Computed values

Crystal, Space group, Functional, Energy above hull [meV/atom], Cohesive energy [eV/atom], Density [g/cm³]
Cd5(BO3)3F, "Cm, no. 8", r2SCAN, 1, 4.77, 5.82